Task: estimate the rev-vdW-DF2 result for the band of the Hf-O stretch of OH bonded to Hf (the 3rd highest in wavenumber of 3 such; 2 modes per cell) at the reacting site before the step Hf-O-H* + ZrCl4 → Hf-O-ZrCl3* + HCl (earlier: HfCl4 binds at O-H and loses Cl as HCl, then H2O replaces the grafted group's Cl with OH, releasing HCl (three times)) on α-cristobalite SiO2(101) surface with 4.9 single silanol groups per nm² (1.6 nm² per periodic cell).
Answer: mean length of the stretching bonds 2.024 Å

Task: estimate the GGA-PBEsol result for the band of the Si-H stretch of SiH bonded to three Si (one mode per cell) at the reacting site after the step Si-H* + HfCp(NMe2)3 → Si-Hf(C5H5)(NMe2)2* + HNMe2 on H/Si(100)-(2×1) at 1 ML coverage (one H on each dimerized Si) (1.2 nm² per periodic cell) (remark: the product may have lower forms).
Answer: mean length of the stretching bonds 1.510 Å